Crystal; Symmetry; Theory; Remark; Total magnetic moment per atom [Bohr magnetons per atom]
GaTeCl; Pnnm; r2SCAN+rVV10; -; 0.00
cubic Ge53Te; No. 216; r2SCANh; -; 0.00
monoclinic NaGdZn6Ni12O32; No. 8; r2SCAN+U; the magnetic order is undecided; 0.13
Sr23CePoTe7O48; P1; r2SCANh; -; 0.00
Pr12In5As9; P31m; r2SCAN+rVV10; 4f moments left out; 0.00
orthorhombic HfNF; No. 59; r2SCAN+rVV10; -; 0.00
rhombohedral Hf11Ge2N10; No. 166; r²SCAN; -; 0.00
orthorhombic Ta7WSi16; No. 22; r²SCAN; -; 0.00
tetragonal KVO3; No. 99; r2SCAN+rVV10; -; 0.00
monoclinic Y4GaTe3; No. 13; r²SCAN; -; 0.00
Sr7PtSn8O24; P4/mmm; r2SCANh; -; 0.00
rhombohedral Mg5TeSe4; No. 160; HSE06+D3; -; 0.00
Ti4Au2SiC2; R3m; r²SCAN; -; 0.00
trigonal Al2VTe4; No. 164; r2SCAN+rVV10; -; 0.00
MgMo3F20; P-3; r2SCAN+U+rVV10; -; 0.00
trigonal Ra2P2S6; No. 157; r2SCAN+rVV10; -; 0.00
monoclinic Cs3Ir8O16; No. 12; r²SCAN; the magnetic order is undecided; 0.00
monoclinic Nd3TaN4; No. 15; r²SCAN; 4f moments left out; 0.00
triclinic PtTi8Ge16O47; No. 1; HSE; -; 0.00
orthorhombic KPbCl3; No. 62; r2SCAN+rVV10; -; 0.00
orthorhombic In4Se5S; No. 74; r2SCAN+rVV10; -; 0.00
orthorhombic Fe2GeB2; No. 65; r²SCAN; -; 0.65
tetragonal WO2F; No. 123; r²SCAN; -; 0.00
trigonal Li3AlO2; No. 164; r²SCAN; -; 0.00